Simulation summary

| Crystal | Case | Method | Remark | Fermi-level position of the +2/0 charge-state crossover above the β-Ga2O3 VBM [eV] |
|---|---|---|---|---|
| an O vacancy near the interface of amorphous SiO2 on β-Ga2O3(010) | 0.4 Å into the amorphous SiO2 from interface 1, at a site bonded to 2 Ga + 1 Si | HISS | one site in one model; not converged with the cell's size; the same calculation in HSE06 missed its lab check | 3.79 |